Simulation summary

Q: What does DFT-r2SCAN give for a Zn atom (bonded to 5 O and 1 H; to 5 O without the defect; 1.75 Å from the defect) at an O vacancy holding two H (charge 0; as two H on metals; the missing O was bonded to 1 In, 1 Ga and 1 Zn; nearest metals Zn at 2.1 Å, In at 2.1 Å, Zn at 2.7 Å, Ga at 3.0 Å and Ga at 3.1 Å) in amorphous InGaZnO4 (cooled at 3 K/ps) (remark: not checked against measurements; a learned potential made the glass; with the core hole its sign may differ)?
A: The initial-state Zn 1s binding-energy shift (relative to its element's mean in the defect-free film) is -0.01 eV and the initial-state Zn 1s binding-energy shift (relative to the same atom without the defect) is -0.19 eV.